First-principles data

Compound & Space group & System & Functional & Remark & Result \\
\hline
(11-20) YNi$_{2}$Cu surface & No. 166 & 8.1 Å film & DFT (r2SCAN) & - & DOS near E$_{F}$ (about ±0.2 eV) 0.582 states/eV per atom \\
A15 V$_{3}$Pd & - & Si substitutional on Pd ($\mathrm{Si_{Pd}}$), 12.5% Si & DFT (LDA) & - & DOS near E$_{F}$ (about ±0.4 eV) 1.200 states/eV per atom \\
(010) RuSn$_{4}$ surface & No. 68 & 11.8 Å film & DFT (PBEsol) & - & γ$_{surf}$ 0.7 J/m^2 \\
(100) YScSb surface & No. 129 & 10.7 Å film & DFT (r2SCAN) & - & mean distance to the closest neighbouring atom 3.065 Å; slab thickness d between the centres of the outermost atoms 8.857 Å; smallest interatomic separation 2.996 Å \\
Ra3Mg2Sb4 & C2/m & Sn substituting for Sb (3-fold site), 1 in 16 & hybrid DFT (HSE06) & - & calculated energy gap between occupied and unoccupied states 0.000 eV \\
(100) HfRhNiZn surface & No. 119 & 10.1 Å film & AM05 & doubtful: it includes the strain energy of another functional's geometry & γ$_{surf}$ 2.4 J/m^2 \\
(11-20) PbRu$_{2}$O$_{6}$ surface & No. 162 & 10.5 Å film & HISS & - & ionization potential 6.1 eV \\
Ba2RhIr3Sn4 & P-4m2 & neutral Ba vacancy, 30-atom cell & hybrid DFT (HSE06) & - & DOS near E$_{F}$ (about ±0.4 eV) 0.445 states/eV per atom \\
Hf$_{3}$Sn$_{2}$Se$_{5}$Te$_{5}$ & No. 1 & neutral Se-site vacancy ($\mathrm{V_{Se}}$) (site 2 of 5), 30-atom cell, from the pure elements & r2SCAN+D3(BJ) & - & E$_{form}$ 1.0 eV \\
RuIr4 & R-3m & - & DFT (PBEsol) & without LO-TO splitting & highest phonon wavenumber at q = 0 (without LO–TO splitting) 226 1/cm \\
HfZrBiSb & P-3m1 & (11-20) surface, 10.3 Å film & hybrid DFT (HSE06) & - & DOS near E$_{F}$ (about ±0.2 eV) 0.478 states/eV per atom \\
(110) YScRuAg surface & No. 99 & 4.7 Å film & hybrid DFT (HSE06) & - & work function φ 3.4 eV \\
Cu$_{2}$HfSe$_{3}$ & No. 11 & ultrathin sheet, 2 layers & HSE06+D3(BJ) & - & m$_{e}$* 0.37 mₑ \\
BaAuAl6 & P4/mmm & neutral Al interstitial, 32-atom cell, from the pure elements & PBEsol+D3(BJ) & doubtful: it includes the strain energy of another functional's geometry & E$_{form}$ 0.8 eV \\
YLuO3 & R3c & neutral Lu vacancy, 30-atom cell & hybrid DFT (HSE06) & - & calculated largest energy gap near the Fermi level 3.317 eV; calculated energy gap between occupied and unoccupied states 1.643 eV; net spin magnetization integrated over the cell 3 Bohr magnetons; largest atomic spin magnetic moment 0.825 Bohr magnetons \\
Sr$_{2}$Pd$_{5}$Au$_{5}$ & No. 47 & - & DFT (r2SCAN) & - & unit cell dimension a 4.476 Å; cell length b 5.540 Å; length of lattice vector c 9.648 Å \\